Computed values

Ge(110) with a monolayer of H (one on each outermost Ge atom), etch step (*Ge)(*GeH)2GeH + HCl(g) → (*Ge)(*GeH)2GeCl + H2(g) (HCl replacing H), periodic slab with a lateral area of 1.36 nm² by HSE06-D3(BJ)//r2SCAN+rVV10 (remark: its k-points omit Γ, so the gap may be too wide) → theoretical Eg of the thin slab before reaction, surface states included 2.47 eV, HOMO level of the slab before the etch step (E_vac = 0) -5.15 eV, pre-reaction lowest unoccupied energy level of the slab with respect to vacuum -2.68 eV, theoretical electronic gap of the thin slab model at the TS geometry, counting surface states 2.05 eV, theoretical Eg (thin slab with surface states, after the step, any gaseous product desorbed) 2.47 eV, highest occupied energy level of the slab relative to vacuum after the reaction step and removal of any gaseous product -5.38 eV
Si(111) with a monolayer of H (one on each outermost Si atom), etch step (*Si)Si(OH)3 → *Si(OH) + Si(OH)2(g) (Si(OH)2 leaving), periodic slab with a lateral area of 1.15 nm² by HSE06-D3(BJ)//r2SCAN+rVV10 (remark: its k-points omit Γ, so the gap may be too wide) → theoretical Eg of the thin slab before reaction, surface states included 1.86 eV, HOMO level of the slab before the etch step (E_vac = 0) -5.28 eV, pre-reaction lowest unoccupied energy level of the slab with respect to vacuum -3.43 eV, theoretical Eg (thin slab with surface states, after the step, any gaseous product desorbed) 1.84 eV, highest occupied energy level of the slab relative to vacuum after the reaction step and removal of any gaseous product -5.22 eV, slab LUMO energy vs. vacuum after reaction, with any gas-phase product removed -3.38 eV
F-terminated α-quartz SiO₂(0001) (9.7 F/nm²), etch step (*O)2SiF2 + HF(g) → (*O)SiF3 + *OH (HF breaking the Si-O back bond), periodic slab with a lateral area of 1.44 nm² by HSE06-D3(BJ)//r2SCAN+rVV10 (remark: one edge is a state of the slab's back) → theoretical Eg of the thin slab before reaction, surface states included 7.75 eV, HOMO level of the slab before the etch step (E_vac = 0) -10.33 eV, pre-reaction lowest unoccupied energy level of the slab with respect to vacuum -2.58 eV, theoretical electronic gap of the thin slab model at the TS geometry, counting surface states 7.73 eV, theoretical energy gap Eg of the thin slab with its surface states after reaction, before product desorption 7.74 eV
Si₀.₅Ge₀.₅(100)-(2×1):H (one H per dimer atom), etch step (*GeH)(*Si)2SiF + HF(g) → (*Si)2SiF2 + *GeH2 (HF breaking the Si-Ge dimer bond), central Si, starting bonds to F/Si/Si/Ge = 1.62/2.35/2.36/2.46 Å, dissociation of the 2.46 Å bond, 1.22 nm² per cell by HSE06-D3(BJ)//r2SCAN+rVV10 (remark: its k-points omit Γ, so the gap may be too wide; one random arrangement of the alloy) → theoretical Eg of the thin slab before reaction, surface states included 2.00 eV, HOMO level of the slab before the etch step (E_vac = 0) -5.45 eV, pre-reaction lowest unoccupied energy level of the slab with respect to vacuum -3.45 eV, theoretical electronic gap of the thin slab model at the TS geometry, counting surface states 1.97 eV, theoretical energy gap Eg of the thin slab with its surface states after reaction, before product desorption 2.11 eV
(0001)-oriented β-Si₃N₄ covered by NH₂ and NH species at respective areal densities of 6.0 and 6.0 per nm², etch step (*N)2(*NH)SiF + HF(g) → (*N)2SiF2···*NH2 (HF adding across the Si-N back bond (to *NH); biaxially strained by -2%), periodic slab with a lateral area of 1.44 nm² by HSE06-D3(BJ)//r2SCAN+rVV10 → theoretical Eg of the thin slab before reaction, surface states included 4.23 eV, HOMO level of the slab before the etch step (E_vac = 0) -4.98 eV, pre-reaction lowest unoccupied energy level of the slab with respect to vacuum -0.75 eV, theoretical electronic gap of the thin slab model at the TS geometry, counting surface states 4.53 eV, theoretical energy gap Eg of the thin slab with its surface states after reaction, before product desorption 4.35 eV
fluorinated α-Al2O3(0001), with 5.1 terminal F and 5.1 bridging F per nm², etch step *AlF2 + HF(g) → *AlF2-F + H (on 1 O) (HF splitting its H-F bond), periodic slab with a lateral area of 1.37 nm² by HSE06-D3(BJ)//r2SCAN+rVV10 → theoretical Eg of the thin slab before reaction, surface states included 7.61 eV, HOMO level of the slab before the etch step (E_vac = 0) -11.19 eV, pre-reaction lowest unoccupied energy level of the slab with respect to vacuum -3.59 eV, theoretical electronic gap of the thin slab model at the TS geometry, counting surface states 7.26 eV
Si₂N₂O (amorphous, surface groups per nm²: 1.7 NH₂, 3.4 OH, 3.4 NH), etch step (*NH)2(*O)Si(OH) + HF(g) + HF(g) → (*NH)(*O)SiF(OH) + *NH2 + HF(g) (HF breaking the Si-N back bond, with a second HF as the proton's relay), central Si with r(Si–O) = 1.62, 1.66 Å and r(Si–N) = 1.70, 1.73 Å before reaction, scissile bond 1.73 Å, A_cell = 1.18 nm² by HSE06-D3(BJ)//r2SCAN+rVV10 (remark: one patch of a glass that a learned potential made; one site of one small amorphous model; the surface is metastable, as it has a lower form) → theoretical Eg of the thin slab before reaction, surface states included 5.19 eV, HOMO level of the slab before the etch step (E_vac = 0) -6.25 eV, pre-reaction lowest unoccupied energy level of the slab with respect to vacuum -1.06 eV
bare AlN(10-10), etch step SOCl2(g) → Cl (on 1 Al) + SOCl (on 1 Al and 1 N) (SOCl2 breaking its S-Cl bond), 0.93 nm² cell by r2SCAN+rVV10 → theoretical Eg of the thin slab before reaction, surface states included 3.12 eV, theoretical energy gap Eg of the thin slab with its surface states after reaction, before product desorption 3.12 eV